G₀W₀@r2SCAN run on BaCd (#221) finished: τe at 2 eV (G₀W₀) = 3.91 fs, inelastic mean free path (IMFP) of 2 eV electrons from G₀W₀ = 1.8 nm, inelastic mean free path (IMFP) of 5 eV electrons from G₀W₀ = 0.8 nm, G0W0 hole lifetime at 2 eV = 1.4 fs, hot-hole inelastic mean free path λh at 2 eV from one-shot GW = 0.8 nm
Boltzmann equation in r2SCAN+rVV10 run on chalcopyrite MgSnAs2 (I-42d) finished: r2SCAN BTE coherent share of κ_lat at 300 K = 1.00 %, max-to-min anisotropy ratio of the phonon thermal conductivity at 300 K from r²SCAN BTE calculations = 1.04, lowest principal lattice thermal conductivity at 300 K from the phonon Boltzmann equation with r2SCAN force constants = 12.90 W m-1 K-1, mean relative phonon linewidth at 300 K (BTE, r2SCAN) = 0.80 %, mean phonon thermal conductivity κph at 300 K calculated using r2SCAN with van der Waals corrections = 13.1 W m-1 K-1
an optimally tuned hybrid (PBE-based, with a spin-orbit correction) run on AgHg2AlS4 (I-42m) finished: excess of the minimum direct energy gap over Eg as predicted by the optimally tuned hybrid = 0.02 eV
DFT (r2SCAN) run on GaTi4N3 (#194), (10-10) slab finished: WF = 3.36 eV
DFT (r2SCAN) run on Tb2PbN (#194) finished: heat of formation = -1.28 eV atom⁻¹
hybrid DFT (HSE06) run on HfSnO4 (#51) finished: calculated bandgap = 3.63 eV
a photodiode's simulation (drift-diffusion, with HSE06's gap and AMSET on r2SCAN's bands) run on NaBaSbSe3 (P21/c) finished: photodetector bandwidth = 0.98 GHz, bandwidth-efficiency product = 0.98 GHz, saturation photocurrent density = 52.7 A/cm², photodiode quantum efficiency (QE) at 355 nm = 100 %
DFT (r2SCAN) run on MnFeCo2 (#225) finished: heat of formation = -0.20 eV atom⁻¹